Simulation summary

rev-vdW-DF2//r2SCAN+rVV10 run on bulk solid phase of AgCl (space group Fm-3m), etch reaction AgCl(s) + H(Me2amd)(g) → Ag(Me2amd)(g) + HCl(g) (Me2amd = N,N'-dimethylacetamidinate) (remark: only r2SCAN+rVV10 has a lab check's verdict) finished: energy change of the overall reaction per etched atom = 3.05 eV
optB88-vdW on rev-vdW-DF2 geometries run on bare tetragonal SrTiO3(001), SrO-ended, ordered monolayer of C6H6O (R-OH → RO* + H*, R = phenyl, H* on a surface anion), 2.2 molecules per square nanometre, with 2 in the computational cell (remark: not checked against measurements) finished: reaction energy per molecule relative to the uncoated surface and gas-phase molecules (negative = favorable) = -2.22 eV
one-shot HSE06 on r2SCAN+rVV10 orbitals and geometries run on suspended 8-cation-layer-thick TiO₂ membrane cut parallel to the (100) plane of anatase (I41/amd), 2×1 cell, 2 × (3 O replaced by 2 N) on each face per 72 Å² cell (remark: not checked against measurements; one-shot gaps come out too wide in this compound; the k-mesh can miss a band edge) finished: electron affinity E_vac − E_C (avg. of both sides) = 3.16 eV, calculated energy gap (counting any surface states) = 3.5 eV
HSE06-D3(BJ)//r2SCAN+rVV10 with a CCSD(T) cluster correction run on α-quartz SiO2(0001) with 9.7 F per nm², etch step (*O)SiF3 + HF(g) + NH3(g) → *OH + NH3(g) + SiF4(g) (HF breaking the last Si-O back bond, with NH3 as the proton's relay; once the site has reacted with 1 HF), 1.44 nm² cell (remark: not checked against measurements) finished: ΔE_ads of the co-adsorbed reactant pair (negative if favorable) = -0.67 eV, net energy change from isolated reactants to isolated products = -0.09 eV, final-state energy relative to the separated reactants (products still adsorbed) = -1.10 eV, energy cost of releasing both volatile products from the surface into the gas phase = 1.01 eV
LC-ωPBE-D3(BJ)/SMD//B3LYP-D4 run on aqueous reaction of the H₂PO₄⁻ ion with Al(OH)₂(H₂O)–OSi(OH)₃ (a molecular model of aluminum silicate) to cleave the Al–O linkage, 3 additional explicit water molecules, 1 M etchant, alternative to the lowest pathway found, incoming group binds to the metal first (remark: this method missed its lab check; the metal has fewer neighbors than in many solids, so may react far more easily than its film; the metal may hold too few waters; ωB97M-V's barriers on metals are below measured ones; forms with a further bridge, which can be much lower, were left out) finished: Gibbs free energy barrier at 25 °C (largest rise from the reactants or any preceding minimum) = 43.5 kJ mol⁻¹
optB86b-vdW run on two MoSSe layers stacked halfway between AbA BcB and AbA CaC, the top one Se-Mo-S and the bottom one S-Mo-Se from below, 2 GPa pressure applied perpendicular to the layers, first letter is the lowest site, anion sites in capitals (remark: not checked against measurements; sensitive to the choice of valence shells) finished: ΔE (ΔH under pressure) vs. AbA BcB stacking = 26.91 meV per unit cell, vdW gap d_vdW (atomic plane to atomic plane) = 3.116 Å
DFT-r2SCAN run on amorphous oxide with a metal composition of In:Ga:Zn = 1:4:1, O atom (bonded to 2 In and 1 Ga; 2.82 Å from the defect) at an O vacancy holding one H (charge -1; as H on metal; the missing O was bonded to 3 Ga; nearest metals Ga at 1.7 Å, Ga at 1.7 Å, Ga at 1.7 Å, Ga at 3.5 Å and Ga at 3.7 Å) (remark: such values missed their lab check; a learned potential made the glass; metals trap two of the electrons, and in HSE06 such forms are almost never as stable as charge +1) finished: oxygen-17 quadrupolar coupling C_Q = 5.13 MHz, quadrupole asymmetry parameter η = 0.62
rev-vdW-DF2 run on solid Fe(C9H10BN6)2 (C9H10BN6 has SMILES c1cnn([BH-](n2cccn2)n2cccn2)c1), molecular crystal, space group P21/c, 4 formula units per primitive cell (remark: this method missed its lab check on differences between like compounds; this functional's sublimation energies depend on the pseudopotentials) finished: static energy of sublimation ΔE_sub, phonons and molecular vibrations excluded = 139.0 kJ mol⁻¹, estimated sublimation enthalpy ΔH_sub at 298 K (static ΔE_sub − 2RT) = 134.0 kJ mol⁻¹, negative of the intermolecular lattice energy = 146.2 kJ mol⁻¹, molecular relaxation energy (gas-phase minimum minus isolated molecule at its crystal geometry) = -7.2 kJ mol⁻¹
transition-state theory on rev-vdW-DF2//r2SCAN+rVV10 run on amorphous HfO2 with 6.7 OH per nm², reaction O-Hf(C5H5)(NMe2)2* + H2O → O-Hf(C5H5)(NMe2)(OH)* + HNMe2 (co-reactant's ligand exchange; following O-H* + HfCp(NMe2)3 → O-Hf(C5H5)(NMe2)2* + HNMe2; the grafted Hf is bonded to one O and one OH of the surface), 1.19 nm² cell (remark: r2SCAN+rVV10 missed its lab check on barriers; a higher saddle may lie on the way; one patch of a glass that a learned potential made; the barrier may be largely the molecule's release from another site) finished: decadic logarithm of the rate per available site in 1/s, from the gas phase over the barrier, at 1 Torr and 100 °C = 2.8, decadic logarithm of the rate per available site in 1/s, from the gas phase over the barrier, at 1 Torr and 200 °C = 2.7, decadic logarithm of the rate per available site in 1/s, from the gas phase over the barrier, at 1 Torr and 300 °C = 2.6, decadic logarithm of the rate per available site in 1/s, from the gas phase over the barrier, at 1 Torr and 400 °C = 2.6, log10 k (s⁻¹) for barrier crossing from the adsorbed state, 100 °C = 3.8, log10 k (s⁻¹) for barrier crossing from the adsorbed state, 200 °C = 5.7
DFT-r2SCAN run on amorphous Ga-Zn oxide (Ga:Zn = 1:1), O atom (bonded to 1 Ga and 3 Zn; 3.42 Å from the defect) at interstitial H (charge -1; as H on metal; nearest metals Ga at 1.6 Å, Zn at 2.2 Å, Ga at 2.5 Å, Zn at 2.9 Å and Zn at 3.0 Å) (remark: such values missed their lab check; a learned potential made the glass; usually not the lowest form at this charge) finished: oxygen-17 quadrupolar coupling C_Q = -3.84 MHz, quadrupole asymmetry parameter η = 0.57
optB88-vdW//PBE0-D3(BJ) run on gas-phase reaction CH2CHNCCH2 → CH2CNH + C2H2 (remark: the same calculation in ωB97M-V missed its lab check on main-group barriers) finished: Eyring activation enthalpy at 298 K (single step) = 317.9 kJ mol⁻¹
r2SCAN ΔSCF run on amorphous oxide with a metal composition of In:Ga:Zn = 2:3:1, Ga atom (neighbours O at 1.75, 1.78 and 1.83 Å; nearest metal Ga at 3.16 Å; 2.06 Å from the defect) at an O vacancy (charge +2; the missing O was bonded to 2 In and 1 Ga; nearest metals In at 1.7 Å, Ga at 2.1 Å, In at 2.5 Å, Ga at 2.8 Å and Zn at 3.0 Å) (remark: not checked against measurements; a learned potential made the glass; includes a lasting rearrangement of the glass; without the cell's charged background, about 0.2 eV higher per unit of positive charge) finished: Ga 2p chemical shift in binding energy, referenced to the average of all Ga sites in the defect-free film = 1.05 eV